When Si2H6(ads) → SiH3SiH2(ads) + H(ads) on tetragonal MoSi2(112) (Si termination, Si precoverage 16.9 nm⁻²) (A = 1.24 nm²) is calculated with rev-vdW-DF2 (remark: not checked against measurements; the surface itself rearranges; the layer rearranges into a lower form than its reference; the layer has a lower arrangement that the search missed), the surface reaction energy ΔE, each adsorbate in its own cell is -1.33 eV.
When the reaction SiH3N(CH3)2* → SiH2N(CH3)2* + H* on Mo(110) is calculated with optB88-vdW//rev-vdW-DF2 (remark: not checked against measurements), the surface reaction energy ΔE, each adsorbate in its own cell is -0.31 eV.
We ran optB88-vdW//rev-vdW-DF2 on the reaction HCl* → Cl* + H* on Si-terminated CoSi2(111) precovered with 2.0 Co(Cp) per nm² (A = 1.49 nm²) (remark: not checked against measurements) and found that its surface reaction energy ΔE, each adsorbate in its own cell is -1.04 eV.
We ran RPBE//r2SCAN+rVV10 on the etch step F2(g) → 2 F (each on 1 Ni) (F2 breaking its F-F bond) on bare NiO(100) (1.38 nm² cell) (remark: not checked against measurements; no Hubbard U) and found that its energy of reaction, separated reactants to product is -4.13 eV.
We ran optB88-vdW//rev-vdW-DF2 on *H2O → *OH + *H over W(110) (remark: not checked against measurements) and found that its surface reaction energy ΔE, each adsorbate in its own cell is -1.30 eV.
We ran optB88-vdW//rev-vdW-DF2 on *CH3CO → *CH2CO + *H over Ru(0001) (remark: not checked against measurements) and found that its surface reaction energy ΔE, each adsorbate in its own cell is -0.09 eV.
We ran r2SCAN+rVV10//rev-vdW-DF2 on the elementary step CH3CH(CH)NC(CH3)NCH(CH2)CH3* + O* → CH3CH(CH)NC(CH3)NCH(CH)CH3* + OH* on Co(0001) (remark: not checked against measurements; its magnetic state may differ from rev-vdW-DF2's) and found that its surface reaction energy ΔE, each adsorbate in its own cell is -0.28 eV.
We ran PBE0-D3(BJ) on r2SCAN+rVV10 geometries on the reaction Si-O + NH3 → Si-NH2 + H-O of one molecule with one Si-O bond in Si2N2O in the amorphous state (a single typical 1.61 Å bond between the attacked Si (bound to 1 O, 3 N) and the leaving O (bound to 2 Si, bond angle 163°)) (remark: the same calculation in r2SCAN+rVV10 missed its lab check on reaction energies; a learned potential made the glass; other bonds change too) and found that its ΔE_rxn (vs. free molecule + empty glass, negative = favourable) is 0.96 eV.
When conversion of the ring species cyclo[CH(O)CHCH2CHCHCH]* to cyclo[CCH(O)CHCH2CHCH]* with release of H* onto Ir(211) is calculated with RPBE//rev-vdW-DF2 (remark: not checked against measurements), the surface reaction energy ΔE, each adsorbate in its own cell is 0.57 eV.
When *CH2CHC(O)CHCHCHC → *CH2CHC(O)CHCCHC + *H over Ni(111) is calculated with rev-vdW-DF2 (remark: not checked against measurements; close to its periodic image, so may depend on the cell's size), the surface reaction energy ΔE, each adsorbate in its own cell is 0.18 eV.
When the reaction O-H* + HfCp2Cl2 → O-Hf(C5H5)Cl2* + CpH (HfCp2Cl2 = dichlorobis(cyclopentadienyl)hafnium) at a full inhibitor layer of bis(dimethylamino)dimethylsilane (bound by SiMe2(NMe2)2 + H* → SiC4H12N* + C2H7N; 1.7 per nm²), less one molecule per cell, on amorphous HfO2 surface with an OH density of 6.7 nm⁻² (supercell area of 1.19 nm²) is calculated with HSE06-D3(BJ)//r2SCAN+rVV10 (remark: not checked against measurements; one patch of a glass that a learned potential made), the adsorbed-product state energy with respect to the isolated reactants is -1.58 eV and the reaction energy from the separated reactants to the separated products is -0.84 eV.
When the reaction O-SiH(NMe2)2* + NH2 → O-SiH(NMe2)(NMeCH2)* + NH3 (hydrogen abstraction by a radical; following O-H* + SiH(NMe2)3 → O-SiH(NMe2)2* + HNMe2; the grafted Si is bonded to one O of the surface) on α-cristobalite SiO2(101) slab with 4.9 single Si–OH groups per square nanometer of surface (simulation cell of area 1.63 nm²) is calculated with r2SCAN+rVV10 (remark: not checked against measurements), the reaction energy from separated reactants to separated products is -0.69 eV, the ΔE (separated reactants → adsorbed products, before desorption) is -0.86 eV and the E_des of the gas-phase product is 0.17 eV.
When the reaction benzaldehyde → C7H6O* (in which its C bonds to the surface's N) on TiN (100), bare (supercell area of 1.16 nm²) is calculated with r2SCAN+rVV10 (remark: not checked against measurements), the adsorbed-product state energy with respect to the isolated reactants is -1.45 eV.
We ran rev-vdW-DF2//r2SCAN+rVV10 on the reaction O-H* + MoCl5 → O-MoCl4* + HCl at a full inhibitor layer of pivalic acid (bound by tBuCOOH + OH* → C5H9O2* + H2O; 3.6 per nm²), less one molecule per cell, on amorphous Al2O3 surface with an OH density of 7.2 nm⁻² (supercell area of 1.11 nm²) (remark: not checked against measurements; one patch of a glass that a learned potential made; the slab has a lower form) and found that its reaction energy from the separated reactants to the separated products is 0.33 eV.
We ran HSE06-D3(BJ)//r2SCAN+rVV10 on the reaction N-H* + HfCp(NMe2)3 → N-Hf(C5H5)(NMe2)2* + HNMe2 (HfCp(NMe2)3 = (cyclopentadienyl)tris(dimethylamido)hafnium) at a full inhibitor layer of hexafluoroacetylacetone (enol) (bound by Hhfac + NH2* → C5HO2F6* + NH3; 1.7 per nm²) on amorphous Si3N4 with 4.3 NH2 and 4.3 NH per nm² (1.16 nm² cell) (remark: not checked against measurements; a spectator ligand has slipped on or left its metal; its edge-sharing tetrahedra may be unusually reactive; one patch of a glass that a learned potential made; the slab has a lower form) and found that its adsorbed-product state energy with respect to the isolated reactants is 1.47 eV.
We ran rev-vdW-DF2//r2SCAN+rVV10 on the reaction C2H5S* + H2O → EtSH + OH* at a full inhibitor layer of ethanethiol (bound by EtSH → C2H5S* + ½ H2; 6.1 per nm²) on clean Cu(111) surface (supercell area of 1.48 nm²) (remark: r2SCAN+rVV10 missed its lab check on layers' densities and losses) and found that its adsorbed-product state energy with respect to the isolated reactants is 0.90 eV, its reaction energy from the separated reactants to the separated products is 1.71 eV, its energy of the separated products relative to the separated reactants, with surface annealing is 1.24 eV and its E_des of the gaseous product is 0.81 eV.
When the reaction SiBr3* → SiBr2* + Br* on Si-terminated ZrSi2(021) (axes c < a < b) is calculated with optB88-vdW//rev-vdW-DF2 (remark: not checked against measurements), the surface reaction energy ΔE, each adsorbate in its own cell is -0.73 eV.
We ran RPBE//rev-vdW-DF2 on the elementary step CH2CHC* + O* → CHCHC* + OH* on Rh(111) (remark: not checked against measurements) and found that its surface reaction energy ΔE, each adsorbate in its own cell is 0.45 eV.
When the reaction [C6H6N]* + Ru(tmm)(CO)3 → [C6H6N]Ru(tmm)(CO)2* + CO (Ru(tmm)(CO)3 = tricarbonyl(trimethylenemethane)ruthenium) at a full inhibitor layer of aniline (bound by aniline + OH* → C6H6N* + H2O; 2.7 per nm²), less one molecule per cell, on amorphous TiO2 surface with an OH density of 4.1 nm⁻² (supercell area of 1.46 nm²) is calculated with rev-vdW-DF2//r2SCAN+rVV10 (remark: not checked against measurements; one patch of a glass that a learned potential made), the adsorbed-product state energy with respect to the isolated reactants is 0.46 eV and the reaction energy from the separated reactants to the separated products is 0.58 eV.
We ran RPBE//rev-vdW-DF2 on the reaction C2H2* → 2 CH* on N-terminated ε-TaN(10-11) (remark: not checked against measurements) and found that its surface reaction energy ΔE, each adsorbate in its own cell is -0.51 eV.
We ran r2SCAN+rVV10//rev-vdW-DF2 on the step Ti(C2H5)I3* + H* → TiI3* + C2H6* on Al3Ti(110) with Al termination (remark: this method puts whole depositions too far uphill; may include the slab's own magnetism) and found that its surface reaction energy ΔE, each adsorbate in its own cell is -0.44 eV.
We ran r2SCAN+rVV10//rev-vdW-DF2 on the reaction Mo((CH3)3CN)(N(CH3)2)2* → Mo((CH3)3CN)(N(CH3)2)* + N(CH3)2* on Si-terminated Mo3Si(110) (remark: this method puts whole depositions too far uphill) and found that its surface reaction energy ΔE, each adsorbate in its own cell is -0.59 eV.
When the reaction SiH2(g) → SiH2* (addition to dangling bonds; the Si atom bridges the two sites) at the two atoms of one dimer (bare Si and bare Si) on Si(001)-(2×1):H surface, apart from the reacting sites (surface supercell of 2.36 nm²) is calculated with HSE06-D3(BJ)//r2SCAN+rVV10 with a CCSD(T) cluster correction (remark: not checked against measurements; a structure isn't fully relaxed), the product energy referenced to the separated reactants is -3.52 eV.
We ran RPBE//rev-vdW-DF2 on the reaction PF3* → PF2* + F* on Si-terminated IrSi(011) (axes b < a < c) (remark: not checked against measurements) and found that its surface reaction energy ΔE, each adsorbate in its own cell is -1.17 eV.